Simulation summary

NbWSi₄ (C2/m) was studied in r2SCAN, where its colour CIELAB (L*) equals 76, its colour CIELAB (a*) equals -5, its colour CIELAB (b*) equals 0.00 and its colour CIELAB (C*) equals 5.